Computed values

[r²SCAN] interstitial H near the interface of nitrided SiO2 on 4H-SiC(11-20), 2.1 Å into the amorphous SiO2 from interface 1, bonded to 1 N at charge +1, bonded to 1 Si at charge -1 (remark: one site in one model; shallow levels aren't counted; its depth differs with its charge): favoured charge state with the Fermi energy at the 4H-SiC VBM = 1 e, stable charge state at the CBM of 4H-SiC = -1 e